DFT results

- pyrite-type lead dioxide: r2SCAN meta-GGA reflectivity for light of wavelength 450 nm 22 %, reflectivity for light of wavelength 550 nm 21 %, reflectivity for light of wavelength 633 nm 21 %, reflectivity for light of wavelength 650 nm 21 %
- Zn4Cu2Ni3 (C2/m): r2SCAN meta-GGA reflectivity for light of wavelength 450 nm 47 %, reflectivity for light of wavelength 550 nm 55 %, reflectivity for light of wavelength 633 nm 62 %, reflectivity for light of wavelength 650 nm 63 %
- BaAgGe2 (Cmcm): r2SCAN meta-GGA reflectivity for light of wavelength 450 nm 35 %, reflectivity for light of wavelength 550 nm 44 %, reflectivity for light of wavelength 633 nm 47 %, reflectivity for light of wavelength 650 nm 48 %
- V6Ga2Al (P-1): r2SCAN meta-GGA reflectivity for light of wavelength 450 nm 53 %, reflectivity for light of wavelength 550 nm 53 %, reflectivity for light of wavelength 633 nm 56 %, reflectivity for light of wavelength 650 nm 57 %
- PdCo2Ti3 (P4/mmm): r2SCAN meta-GGA reflectivity for light of wavelength 450 nm 50 %, reflectivity for light of wavelength 550 nm 44 %, reflectivity for light of wavelength 633 nm 46 %, reflectivity for light of wavelength 650 nm 46 %
- Ni2EuSi2N (I4/mmm): r2SCAN meta-GGA reflectivity for light of wavelength 450 nm 31 %, reflectivity for light of wavelength 550 nm 34 %, reflectivity for light of wavelength 633 nm 42 %, reflectivity for light of wavelength 650 nm 45 %
- Ga9InAg3 (C2/m): r2SCAN meta-GGA reflectivity for light of wavelength 450 nm 84 %, reflectivity for light of wavelength 550 nm 85 %, reflectivity for light of wavelength 633 nm 85 %, reflectivity for light of wavelength 650 nm 85 %
- Al20Ti2Yb (Fd-3m): r2SCAN meta-GGA reflectivity for light of wavelength 450 nm 69 %, reflectivity for light of wavelength 550 nm 70 %, reflectivity for light of wavelength 633 nm 71 %, reflectivity for light of wavelength 650 nm 71 %
- Au6MgY5 (Immm): r2SCAN meta-GGA reflectivity for light of wavelength 450 nm 35 %, reflectivity for light of wavelength 550 nm 42 %, reflectivity for light of wavelength 633 nm 57 %, reflectivity for light of wavelength 650 nm 60 %
- Fe3Mn2V4 (P-3m1): r2SCAN meta-GGA reflectivity for light of wavelength 450 nm 51 %, reflectivity for light of wavelength 550 nm 49 %, reflectivity for light of wavelength 633 nm 52 %, reflectivity for light of wavelength 650 nm 52 %
- Zn2ScSr (P4/mmm): r2SCAN meta-GGA reflectivity for light of wavelength 450 nm 54 %, reflectivity for light of wavelength 550 nm 51 %, reflectivity for light of wavelength 633 nm 53 %, reflectivity for light of wavelength 650 nm 53 %
- In6Sc5Ca (Immm): r2SCAN meta-GGA reflectivity for light of wavelength 450 nm 55 %, reflectivity for light of wavelength 550 nm 53 %, reflectivity for light of wavelength 633 nm 54 %, reflectivity for light of wavelength 650 nm 54 %
- In2ZnAg2 (C2/c): r2SCAN meta-GGA reflectivity for light of wavelength 450 nm 81 %, reflectivity for light of wavelength 550 nm 80 %, reflectivity for light of wavelength 633 nm 82 %, reflectivity for light of wavelength 650 nm 82 %
- LuCr2Si2 (I4/mmm): r2SCAN meta-GGA reflectivity for light of wavelength 450 nm 40 %, reflectivity for light of wavelength 550 nm 49 %, reflectivity for light of wavelength 633 nm 56 %, reflectivity for light of wavelength 650 nm 55 %
- RhZr6Te2 (P-62m): r2SCAN meta-GGA reflectivity for light of wavelength 450 nm 50 %, reflectivity for light of wavelength 550 nm 55 %, reflectivity for light of wavelength 633 nm 55 %, reflectivity for light of wavelength 650 nm 55 %
- Ca3Y2ScSe6 (C2/m): r2SCAN meta-GGA reflectivity for light of wavelength 450 nm 10 %, reflectivity for light of wavelength 550 nm 6 %, reflectivity for light of wavelength 633 nm 16 %, reflectivity for light of wavelength 650 nm 21 %
- CeNi9Si2 (I41/amd): r2SCAN meta-GGA reflectivity for light of wavelength 450 nm 61 %, reflectivity for light of wavelength 550 nm 66 %, reflectivity for light of wavelength 633 nm 67 %, reflectivity for light of wavelength 650 nm 67 %
- AlInHf4C2 (P-3m1): r2SCAN meta-GGA reflectivity for light of wavelength 450 nm 45 %, reflectivity for light of wavelength 550 nm 45 %, reflectivity for light of wavelength 633 nm 51 %, reflectivity for light of wavelength 650 nm 51 %
- AlAgTi2 (P4/mmm): r2SCAN meta-GGA reflectivity for light of wavelength 450 nm 49 %, reflectivity for light of wavelength 550 nm 48 %, reflectivity for light of wavelength 633 nm 50 %, reflectivity for light of wavelength 650 nm 50 %
- ZnNi2Co (Cmmm): r2SCAN meta-GGA reflectivity for light of wavelength 450 nm 59 %, reflectivity for light of wavelength 550 nm 63 %, reflectivity for light of wavelength 633 nm 65 %, reflectivity for light of wavelength 650 nm 65 %
- RuNi2Sc8 (C2/m): r2SCAN meta-GGA reflectivity for light of wavelength 450 nm 48 %, reflectivity for light of wavelength 550 nm 47 %, reflectivity for light of wavelength 633 nm 50 %, reflectivity for light of wavelength 650 nm 50 %
- Bi3Sb (R3m): r2SCAN+rVV10 reflectivity for light of wavelength 450 nm 81 %, reflectivity for light of wavelength 550 nm 80 %, reflectivity for light of wavelength 633 nm 75 %, reflectivity for light of wavelength 650 nm 74 %
- BaMgAg2Zn2 (P-3m1): r2SCAN meta-GGA reflectivity for light of wavelength 450 nm 51 %, reflectivity for light of wavelength 550 nm 53 %, reflectivity for light of wavelength 633 nm 73 %, reflectivity for light of wavelength 650 nm 74 %
- In2Ca3Ge4 (C2/m): r2SCAN meta-GGA reflectivity for light of wavelength 450 nm 55 %, reflectivity for light of wavelength 550 nm 52 %, reflectivity for light of wavelength 633 nm 55 %, reflectivity for light of wavelength 650 nm 55 %
- Sc5PSe5 (C2/m): r2SCAN meta-GGA reflectivity for light of wavelength 450 nm 30 %, reflectivity for light of wavelength 550 nm 23 %, reflectivity for light of wavelength 633 nm 19 %, reflectivity for light of wavelength 650 nm 18 %
- NiCo4Nb (F-43m): r2SCAN meta-GGA reflectivity for light of wavelength 450 nm 54 %, reflectivity for light of wavelength 550 nm 62 %, reflectivity for light of wavelength 633 nm 56 %, reflectivity for light of wavelength 650 nm 55 %
- Sc4Sb2O (I4/mmm): r2SCAN meta-GGA reflectivity for light of wavelength 450 nm 34 %, reflectivity for light of wavelength 550 nm 29 %, reflectivity for light of wavelength 633 nm 33 %, reflectivity for light of wavelength 650 nm 35 %
- AlCrRh2 (P4/mmm): r2SCAN meta-GGA reflectivity for light of wavelength 450 nm 49 %, reflectivity for light of wavelength 550 nm 54 %, reflectivity for light of wavelength 633 nm 52 %, reflectivity for light of wavelength 650 nm 52 %
- SnPtNi2 (P4/mmm): r2SCAN meta-GGA reflectivity for light of wavelength 450 nm 52 %, reflectivity for light of wavelength 550 nm 66 %, reflectivity for light of wavelength 633 nm 68 %, reflectivity for light of wavelength 650 nm 68 %
- Zn2Ni (Pnma): r2SCAN meta-GGA reflectivity for light of wavelength 450 nm 44 %, reflectivity for light of wavelength 550 nm 53 %, reflectivity for light of wavelength 633 nm 62 %, reflectivity for light of wavelength 650 nm 63 %
- Ce6B2C3Br3 (P2/m): r2SCAN meta-GGA reflectivity for light of wavelength 450 nm 29 %, reflectivity for light of wavelength 550 nm 30 %, reflectivity for light of wavelength 633 nm 31 %, reflectivity for light of wavelength 650 nm 31 %
- Mo3InSe3 (P63/m): r2SCAN+rVV10 reflectivity for light of wavelength 450 nm 47 %, reflectivity for light of wavelength 550 nm 50 %, reflectivity for light of wavelength 633 nm 47 %, reflectivity for light of wavelength 650 nm 46 %